DFT results

| Compound | Symmetry | Method | G [GPa] | E [GPa] |
|---|---|---|---|---|
| ZrNiAu | I4mm | DFT (r2SCAN) | 56 | 151 |
| Nb3Zn2N | P4132 | DFT (r2SCAN) | 121 | 304 |
| Hf15TaC8N8 | P1 | DFT (r2SCAN) | 197 | 474 |
| Ba2ZnO3 | C2/c | DFT-PBEsol | 36 | 95 |
| Mg2Ni2Ta2O9 | P-3c1 | r²SCAN+U+rVV10 | 84 | 218 |
| copper cadmium germanium selenide | Pmn2_1 | r²SCAN+rVV10 | 24 | 65 |
| Li6V2O7 | P-1 | r²SCAN+rVV10 | 77 | 189 |
| CaBiO3 | P2_1/c | r²SCAN+rVV10 | 56 | 147 |